Simulation summary

WC run on 6H-SiC (P63mc), Fe substituting for Si (site 3 of 3), 1 in 24 finished: calculated HOMO-LUMO gap = 0.357 eV
PBEsol+DMFT run on Al2MnGe (Cmcm, #63), (001)-oriented surface, 3.9 Å thick film finished: largest local d moment surviving at long times in the paramagnet = 0.999 μ_B, largest unscreened (instantaneous) d-shell local moment = 2.183 μ_B, mass enhancement m*/m = 2.213
DFT (PBEsol) run on AlPtLaO6 (P312, #149), neutral Al self-interstitial, 27-atom cell, chemical potentials of the pure elements finished: ΔEf = -7.83 eV
r2SCAN+D3(BJ) run on MgHfAs2 (R-3m), (11-20) surface, 7.6 Å film finished: EA = 4.09 eV
DFT (PBEsol) run on InLaMgSr (F-43m, #216), neutral La-on-Mg antisite defect, cell size N_atoms = 32 finished: electronic DOS in a window of about ±0.4 eV centered on the Fermi energy = 0.779 states/eV per atom
B3PW91 run on CuAsSe2 (Pnma), Mn substituting for Cu, 25% Mn (remark: doubtful: the moment doesn't fit the electron count, so bands are partly filled on this k-mesh) finished: calculated HOMO-LUMO gap = 0.000 eV, net spin magnetic moment per cell = 4.5 μ_B, maximum atom-resolved spin moment = 4.353 μ_B
DFT (r2SCAN) run on Al3In5P7As (R3m, #160), Sn-for-P substitution (site 6 of 7), substituted fraction x = 1/28 finished: unit-cell parameter a = 4.081 Å, cell parameter along the c axis = 80.73 Å, mean dopant-site bond length (CN = 4) = 2.710 Å, atomic volume change ΔΩ/Ω0 = 0.973 %
HISS run on Sc5As3 (P63/mcm), neutral Sc vacancy (15-fold site), 48-atom cell finished: electronic DOS in a window of about ±0.4 eV centered on the Fermi energy = 0.535 states/eV per atom
DFT (PBEsol) run on Zn2CdMgTe4 (R3m, #160), (11-20)-oriented surface, 4.4 Å thick film finished: VBM depth below vacuum = 5.53 eV
hybrid DFT (HSE06) run on MgGeP2 (I-42d, #122) finished: calculated largest energy gap near the Fermi level = 2.116 eV, calculated HOMO-LUMO gap = 2.116 eV [experiment: MgGeP2 (sphalerite, F-43m): band gap 2.0 eV]
DFT (PBEsol) run on Nb3S4 (P63/m, #176), Cu-for-Nb substitution, substituted fraction x = 1/12 finished: electronic DOS in a window of about ±0.4 eV centered on the Fermi energy = 0.400 states/eV per atom
DFT (PBEsol) run on TaNbW2 (Fm-3m), (110) surface, 11.3 Å film finished: surface energy γ = 3.06 J/m^2
PBEsol+D3(BJ) run on Ga2TeSe (P3m1, #156), 2D sheet, layer count 2 (remark: doubtful) finished: VBM depth below vacuum = 4.76 eV
DFT (r2SCAN) run on Rh2BaSb (R-3m, #166), (11-20)-oriented surface, 4.5 Å thick film finished: surface energy γ = 1.03 J/m^2
r2SCAN+SOC run on Pd5CdP (P4/mmm) finished: electronic DOS in a window of about ±0.4 eV centered on the Fermi energy = 0.374 states/eV per atom
hybrid DFT (HSE06) run on La4SbSe2S (Imma, #74), neutral missing La atom (next to 2 S, 1 Sb and 3 Se), cell size N_atoms = 32 finished: electronic DOS in a window of about ±0.4 eV centered on the Fermi energy = 0.366 states/eV per atom